1. bare Co(0001), C atom (bonded to O and Mo; one of 3 alike) of intact adsorbed Mo(CO)6, coverage 1.19 per nm²: r2SCAN on r2SCAN+rVV10 geometries (remark: at best metastable, as a reacted form is lower) Bader charge of C (ground state) 0.91 e, Bader charge of C (with the core hole, counting its charge) 0.25 e, local spin moment of C (ground state) 0.00 μB, local spin moment of C (with the core hole) -0.19 μB, adsorbate's gain of Bader electrons with the core hole (which overstates the charge transfer) 0.93, range of the initial-state C 1s shifts over the like atoms (highest less lowest) 0.10 eV
2. amorphous Ga$_{2}$O$_{3}$, H atom (of a hydroxyl; nearest O at 1.003 and 1.59 Å; its O has Ga at 1.84 Å (which has 4 O), Ga at 2.10 Å (5 O)) at interstitial H (charge -1; as a hydroxyl; nearest metals Ga at 2.5 Å, Ga at 2.5 Å, Ga at 2.8 Å, Ga at 3.0 Å and Ga at 3.0 Å): HSE06 on r2SCAN geometries (remark: such values missed their lab check, which had only other elements; a learned potential made the glass; metals trap two of the electrons, and in HSE06 such forms are almost never as stable as charge +1; includes a lasting rearrangement of the glass) quadrupole coupling C_Q of ²H 0.187 MHz, field-gradient asymmetry η 0.10